{"formula": "a Si vacancy near the interface of SiO2 on the polar faces of 4H-SiC (model 3)", "case": "3.2 Å into the 4H-SiC from interface 1, the Si face, (0001), of 4H-SiC against SiO2, at a site bonded to 4 C", "xc": "HISS", "remark": "one site in one model; one charge is only metastable; the same calculation in HSE06 missed its lab check", "trap energy ET − EV for the -3/-4 transition, with EV of 4H-SiC [eV]": 3.76}